Calculated properties

We ran DFT (r2SCAN) on a (110)-oriented surface of B4Co4La in P4_2/n, tetragonal (terminated by half a layer of La over B) and found that its work function is 2.13 eV.
We ran DFT (r2SCAN) on a (001)-oriented surface of Ruddlesden-Popper distrontium iridium tetroxide (terminated by O over Sr) and found that its work function is 2.25 eV.
We ran DFT (r2SCAN) on a (101)-oriented surface of HfRh4Zn3 in P4/mmm, tetragonal (terminated by 2 Zn over 2 Rh) and found that its work function is 4.45 eV.
We ran DFT (r2SCAN) on a (0001)-oriented surface of GeOsZr in P-62m, hexagonal (terminated by Os3Ge2 over Zr3Ge) and found that its work function is 4.97 eV.
We ran r2SCAN+rVV10 on a (100)-oriented surface of anti-Th3P4-type La4Sb3 (terminated by 2 La over 2 Sb) and found that its work function is 2.88 eV.
We ran DFT (r2SCAN) on a (100)-oriented surface of CuSb2Y in P4/nmm, tetragonal (terminated by CuSb2Y over CuSb2Y) and found that its work function is 4.23 eV.
We ran DFT (r2SCAN) on a (100)-oriented surface of OSc4Zr in C2/c, monoclinic (terminated by half a layer of Sc over Sc and Zr) and found that its work function is 3.23 eV.
When a (001)-oriented surface of Pd2ScSn2 in Pmmn, orthorhombic (terminated by ScSn over Pd and Pd) is calculated with DFT (r2SCAN), the work function is 3.76 eV.